SiC (#166); PET-MAD-S 1.6 (machine-learned potential); shear modulus (VRH average): 143.0 GPa; Hill-averaged Young's modulus: 342.8 GPa; single-crystal elastic constant C11: 434.1 GPa; single-crystal elastic constant C12: 89.46 GPa; single-crystal elastic constant C13: 40.18 GPa; single-crystal elastic constant C33: 497.1 GPa [expt.: SiC (phase not stated): shear modulus = 181 GPa (ceramic, 99.99% pure), Young's modulus = 450 GPa (ceramic, 298 K)]
FeNiO₂ (#12), +1% equibiaxial strain in (100); MACE-MPA-0 (machine-learned potential); average volume per atom: 10.3 Å^3/atom
Sr₂Y₂CP₂ (#187), uniaxial strain ε = +3% along [11̄00]; PBEsol; average volume per atom: 26.4 Å^3/atom
GaS, ultrathin sheet, under an in-plane biaxial strain of +1.2%; PBE (remark: without LO-TO splitting); maximum zone-center phonon frequency (no LO-TO splitting): 349 cm-1
InY₂AlN₄ (#156), P3m1-type order, 20% pairs of dissimilar atoms; MACE-MPA-0 (machine-learned potential); average volume per atom: 16.0 Å^3/atom
Zn₈S₅Se₃ (#156), uniaxial strain ε = +2% along [11̄00]; HSE06@PBE; calculated minimum direct energy gap: 2.414 eV
Bi₂Te₃ (#166); PET-OMAD-S+D3(BJ) (machine-learned potential); frequency of the lowest Γ-point optical mode (negative values denote imaginary frequencies): 45.63 cm-1
GeSi₅ (#12), uniaxial strain ε = -3% along [010]; Tersoff (force field); average volume per atom: 20.1 Å^3/atom
Ga (#64), +3.6% biaxial strain in (100), no Poisson relaxation; PBEsol; frequency of the lowest Γ-point optical mode (negative values denote imaginary frequencies): 78.62 cm-1
HfPt3S7Se (P3m1), at 4.5 GPa; r2SCAN+rVV10; N(E) within ~0.4 eV of EF: 0.098 states/eV per atom
IrNiGe₂ (#26); LDA; formation enthalpy: -0.37 eV atom⁻¹
SnSi₅Ge₆ (#8), uniaxial strain ε = +1.2% along [100]; PBE; average volume per atom: 23.4 Å^3/atom
TiGeSi₂N₄O₂ (#1), uniaxial strain ε = +1.2% along [010]; PBEsol; calculated Eg: 2.62 eV
ZrTaF₆ (#139); PBE; calculated Eg: 0.00 eV
alpha-NaBH₄ (#216); LDA (remark: doubtful: it includes the strain energy of another functional's geometry); ΔE relative to P42/nmc: 10.17 meV atom⁻¹
rutile GeO₂; PBEsol; ΔE relative to Ima2: -111.8 meV atom⁻¹